First-principles data

Compound, Case, Functional, Remark, Calculated band-gap energy of the slab before the impulse is applied [eV]
MoS2 monolayer after addition of F at an areal density of 2.9 per square nanometre, "recoil ejection of MoF3S from the surface, MoF3S with 1 Mo-S bond to the surface given a translational kick straight out along the normal, its Mo starting 1.57 Å under the highest atom, in a 1.40 nm² cell at 0 K", r2SCAN, on a coarse k-mesh that may miss the band edges, 0.33
reconstructed clean monoclinic HfO2(001) after O → 2 F replacement at a density of 11.4 per nm², "recoil ejection of HfF from the surface, kick along the outward surface normal applied to HfF as a unit, bridging ligands included, 3 Hf-O, 3 Hf-F and 1 F-Hf surface bonds, Hf 1.41 Å beneath the topmost atom, 1.06 nm² supercell, T = 0 K", r2SCAN, on a coarse k-mesh that may miss the band edges, 4.33
initially bare MgO(100) surface with O replaced by 2 Cl (2.8 per nm²), "recoil ejection of Mg from the surface, outward normal kick, Mg site with 1 Mg-O and 3 Mg-Cl bonds to the surface, 0.40 Å down from the uppermost atom, 1.41 nm² surface cell at 0 K", r2SCAN, on a coarse k-mesh that may miss the band edges, 4.13